Computed values

At the r2SCAN+rVV10 with HSE06 band edges level, cubic ZnTe(100)/tetragonal ZnGa2Te4(100) shows a valence band discontinuity ΔE_v (positive if higher in ZnTe) of 1.44 eV and a conduction band discontinuity ΔE_c (positive if higher in ZnTe) of 1.94 eV. According to r2SCAN+rVV10 with HSE06 band edges, cubic ZrO2(111)/hexagonal BN(0001) has a valence band discontinuity ΔE_v (positive if higher in ZrO2) of -1.47 eV and a conduction band discontinuity ΔE_c (positive if higher in ZrO2) of -1.99 eV.